DFT results

[PBEsol] Cu1 Ga5 S8 [No. 111]: frequency of the lowest Γ-point optical mode (negative values denote imaginary frequencies) = 71.10 cm-1
[rev-vdW-DF2] Mo1 Se4 Zr1 [No. 10]: enthalpy of formation = -0.84 eV atom⁻¹